DFT results

Formula, Case, Theory, Remark, Adsorbate-induced VL shift vs. the surface before adsorption [eV]
pristine (0001) facet of α-phase Al2O3, "intact adsorbed Pt(MeCp)Me3, coverage 0.73 per nm²", r²SCAN on r²SCAN+rVV10 geometries, -, -0.43
amorphous SiO2 with 4.1 OH per nm², "adsorbed product of the step O-H* + SiMe2(NMe2)2 → O-SiMe2(NMe2)* + HNMe2, coverage 0.69 per nm²", r²SCAN on r²SCAN+rVV10 geometries, "one small patch, and a learned potential made the glass; the surface is metastable, as it has a lower form; the product may have lower forms", -0.40